Calculated properties

Crystal	Space group	System	Theory	Remark	Result	measured
monoclinic hafnium molybdate	C2/c	-	r2SCAN	-	calculated electronic band gap 3.3 eV	-
Ag1 Rh2 Sn1	Fm-3m	-	isotropic Eliashberg theory in PBEsol	-	isotropic Migdal–Eliashberg critical temperature 0.0 K	-
Ba3 S4 Te3 Zr2	I4/mmm	-	r2SCAN+rVV10	-	mean atomic volume 30 Å^3/atom	-
Ag2 La1 Pd1 Y2	P4/mmm	-	r2SCAN	-	frequency of the highest optical mode at q = 0 neglecting LO–TO splitting 166 cm^-1; lowest optical phonon frequency 47 cm^-1; vibrational frequency of lanthanum moving in phase with its own copies 74 cm^-1	-
Bi1 Pt1 S1	P2_13	-	r2SCAN	-	width of the photon-energy interval showing hyperbolic behaviour 0.00 eV; chroma √(a*² + b*²) 3; L* 74; CIELAB red–green component 0.00; b* component in CIE L*a*b* color space 3; minimum plasma frequency over polarization directions 2.94 eV	-
CaNiGeH	P4/nmm	-	r2SCAN	-	r2SCAN plasma frequency 4.34 eV; line resistivity at 8 nm linewidth and 300 K (square cross-section, r2SCAN) 27.6 μΩ·cm; resistivity due to phonon scattering at 77 K, calculated with Ziman's formula 4.94 μΩ·cm; r2SCAN phonon-limited TCR at 300 K 0.36 % per K; Drude mean free time of electrons at 300 K from the r2SCAN functional 9.8 fs; r2SCAN electrical resistivity anisotropy ratio (max/min) 9.41	-
Sr2Bi2IBr	P4/nmm	-	r2SCAN	-	minimum plasma frequency over polarization directions 0.31 eV; solar absorptance of a flat surface 40 %; Q_LSP (−ε′/ε″) at 633 nm 1.05; 633 nm reflectivity 69 %; visible light transmittance of a film 10 nm thick 86 %	-
Ni2 Te2 Tl1	I4/mmm	-	r2SCAN+rVV10	-	formation energy -0.2 eV per atom	-
Sb3 Y2 Yb2	I2_13	-	a learned potential, quasi-harmonic to first order, on a structure that the potential relaxed and DFT didn't	-	αc (300 K, MLIP) 13.2 ×10⁻⁶ K⁻¹	-
Au1 P1 Si1	P6_3mc	-	r2SCAN with spin-orbit coupling	-	r²SCAN band gap including spin–orbit coupling 0.97 eV	-
Hg1 Nb1 O3	P-1	-	r2SCAN+D4	-	ρ 7.52 g cm⁻³; formation energy with respect to competing phases 49 meV atom⁻¹	-
As1 K1 P2 Rb1	Fmmm	-	r2SCAN+rVV10	-	mean atomic volume 31 Å^3/atom	-
B1 Pt2 Sr1	P6_222	-	r2SCAN	-	formation energy -0.8 eV per atom	-
InHfF7	Amm2	-	r2SCAN	without LO-TO splitting	highest-frequency Γ mode without LO–TO splitting 595 cm^-1	-
In1 N1 Sr1	P4/nmm	wavelength: 633, thickness: 10	r2SCAN+rVV10	-	chroma √(a*² + b*²) 9; solar absorptance of a flat surface 54 %; visible light transmittance of a film 10 nm thick 57 %; width of the photon-energy interval showing hyperbolic behaviour 0.67 eV; difference in %R between polarizations (λ = 633 nm) 4 points	-
Mn4 S1 Se3	R-3m	-	r2SCAN+rVV10	-	mh* along the heaviest direction 0.83 m₀; separation ΔE between the top valence band and the next lower band at the hole band edge 0.00 eV; minimum energy separation to the next conduction band for states near the CBM 0.07 eV; smallest energy separation to the next band among states near the valence band maximum 0.00 eV	-
Pd5InAs	P4/mmm	-	r2SCAN	-	formation energy -0.5 eV per atom	-
F5 O1 Tc1	Pna2_1	-	r2SCAN+rVV10 with independent particles and HSE06's gap, where absorption reaches 1 per μm	-	threshold energy hν for an absorption coefficient of 1 per micron 3.76 eV	-
Hf2Re	I4/mmm	wavelength: 800, thickness: 10	PBEsol	-	minimum plasma frequency over polarization directions 4.15 eV; 800 nm reflectivity 45 %; Q_LSP (−ε′/ε″) at 800 nm 0.00; L* 76; CIELAB red–green component -2; b* component in CIE L*a*b* color space 0.00	-
F1 La2 N1	R-3m	-	PBEsol	-	temperature coefficient of resistivity (TCR) due to electron-phonon scattering at 300 K 0.37 % per K	-
lithium tetrafluoroborate (LiBF4)	I-4	-	r2SCAN+rVV10	-	ρ 1.96 g cm⁻³; cohesive energy (E_coh) 5.08 eV per atom	LiBF4 (orthorhombic): density 1.967 g/cm³
Cu4 S4 Sn1	I-42m	-	r2SCAN+rVV10	-	net magnetic moment μ 0.0 Bohr magnetons per atom	-
LaPt	Pnma	-	PET-MAD, Reuss's bound at 300 K (on a structure that the potential relaxed and DFT didn't)	-	MLFF Reuss bound on the bulk modulus at T = 300 K 84 GPa	-
BaAu2GeSe4	I222	-	PBE	-	mean atomic volume 29 Å^3/atom	-
SnP2S6	R3	-	HSE06, on the structure from r2SCAN+rVV10, of the electrons alone, at long wavelengths	-	refractive index n (HSE06) 2.410; HSE06 birefringence 0.433	-
Cu1 O4 Y1 Zn2	P-3m1	-	r2SCAN	-	calculated minimum direct band gap 2.07 eV	-
Al1 Pd2 Ti2	I4/mmm	-	PBEsol	-	logarithmic average phonon frequency ω_log 14.1 meV; London magnetic penetration depth of the defect-free crystal 50 nm; ξ_clean 1899 nm; electron–phonon coupling constant times mean square phonon energy 137 meV²	-
cubic rubidium hexafluorogermanate	-	-	r2SCAN	without LO-TO splitting	highest-frequency Γ mode without LO–TO splitting 604 cm^-1	-
Rb3Ga5Al4	I-4m2	-	r2SCAN with independent particles and r2SCAN's gap	-	IPA optical dielectric constant 33.53; spread of the absorption onset energy E_onset between polarisations 0.19 eV	-
Ca1 Ge2 Pd1 Pt1	I-4m2	-	r2SCAN	-	width of the photon-energy interval showing hyperbolic behaviour 0.00 eV; chroma √(a*² + b*²) 19; L* 76; CIELAB red–green component -1; b* component in CIE L*a*b* color space 19; minimum plasma frequency over polarization directions 5.32 eV	-
As3 Cs1 Zn4	P4/mmm	-	r2SCAN	-	calculated minimum direct band gap 0.18 eV	-
Ca1 Cu1 P2 Zn1	P3m1	-	r2SCAN	-	mean atomic volume 18 Å^3/atom	-